Calculated properties

An O atom (bonded to 2 In, 1 Ga and 1 Zn; 3.07 Å from the defect) at interstitial H (charge -1; as a hydroxyl; nearest metals Zn at 2.6 Å, Zn at 2.7 Å, In at 2.7 Å, In at 2.9 Å and Zn at 3.4 Å) in amorphous InGaZnO4 was studied in r2SCAN (remark: not checked against measurements; a learned potential made the glass; it may ionize in a larger cell; metals trap two of the electrons, and in HSE06 such forms are almost never as stable as charge +1; without the cell's charged background, about 0.2 eV higher per unit of positive charge; with the core hole its sign may differ), where its O 1s binding energy shift in the initial-state approximation, relative to the O mean in the pristine film equals -0.02 eV and its initial-state ΔBE(O 1s) vs. the same atom without the defect equals -0.28 eV.